First-principles data

| Compound | Space group | Theory | Atomic volume [Å^3/atom] |
|---|---|---|---|
| cubic Y3InO | Pm-3m | TPSS | 21.6 |